Compound, Symmetry, Method, Mean spins with what they induce (Gd) [μB]
lanthanum gadolinium oxide (LaGdO₃), "Pnma, orthorhombic", r²SCAN, 7